- clinopyroxene CaMnSi2O6: DFT (PBE) crystal density 3.44 g/cm^3, formation energy with respect to competing phases 32 meV atom⁻¹, E_coh 5.96 eV/atom [expt.: density = 3.56 g/cm³ (johannsenite)]
- Cs4Cr3Cl12 (space group Cm): r2SCAN+U crystal density 3.41 g/cm^3, formation energy with respect to competing phases 25 meV atom⁻¹
- perovskite ScCrO3: DFT (r2SCAN) crystal density 4.85 g/cm^3, formation energy with respect to competing phases 18 meV atom⁻¹, E_coh 6.34 eV/atom
- Cr3VO6 (space group R3): r2SCAN+U crystal density 5.12 g/cm^3, formation energy with respect to competing phases 6 meV atom⁻¹
- Rb2KCuCl6 (space group P21/c): r2SCAN+rVV10 crystal density 2.87 g/cm^3, formation energy with respect to competing phases 45 meV atom⁻¹, E_coh 3.09 eV/atom
- YCo4B4 (space group P42/n): DFT (r2SCAN) crystal density 6.79 g/cm^3, formation energy with respect to competing phases -21 meV atom⁻¹, E_coh 5.75 eV/atom, electronic density of states at the Fermi level N(E_F) 0.32 per eV per atom
- BiPdTe (space group P213): DFT (PBE) crystal density 9.52 g/cm^3, formation energy with respect to competing phases -25 meV atom⁻¹, E_coh 3.22 eV/atom, electronic density of states at the Fermi level N(E_F) 0.49 per eV per atom [expt.: density = 10 g/cm³ (michenerite, X-ray density, approximate)]
- NiAuF6 (space group R-3): PBE+U crystal density 5.58 g/cm^3